| compound | space group | system | functional | remark | result |
|---|---|---|---|---|---|
| rhombohedral Bi2SnHg | R-3m | (11-20)-oriented surface, d_slab = 6.6 Å | r2SCAN+rVV10 | doubtful: it includes the strain energy of another functional's geometry | surface energy σ 0.55 J/m^2 |
| HgZn2S2Se | P3m1 | (11-20) surface, 6.0 Å film | r2SCAN meta-GGA | - | electron affinity χ 4.05 eV |